titanium substitution for nickel at the NiGe(010)/Ge(001) interface (impurity sheet density 1.55×10¹⁴ cm⁻²) was studied in HSE (remark: a coarse k-mesh; an idealized interface; the same calculation in r2SCAN failed its lab check), where its change in n-type Schottky barrier height (doped − undoped) equals 0.00 eV.

Within HSE, In in place of Si at the interface of Sc3Si5(11-20) on Si(001) (1.12×10¹⁴ per cm²) (remark: an idealized interface; the same calculation in r2SCAN failed its lab check) is found to have a change in n-type Schottky barrier height (doped − undoped) of 0.21 eV.

Within r²SCAN, Y$_3$Ge$_5$(0001)/Ge(111) interface with Si substituted for Ge (impurity sheet density 1.2×10¹⁴ cm⁻²) (remark: the Fermi level reaches a band edge; an idealized interface; this method failed its lab check) is found to have a change in n-type Schottky barrier height (doped − undoped) of 0.00 eV.

Within HSE, Ti$_5$Si$_3$(10$\bar{1}$1)/Si(001) interface with C substituted for Si (impurity sheet density 1.69×10¹⁴ cm⁻²) (remark: another sort of site lies lower; a lone dopant may differ; an idealized interface; the same calculation in r2SCAN failed its lab check) is found to have a change in n-type Schottky barrier height (doped − undoped) of -0.02 eV.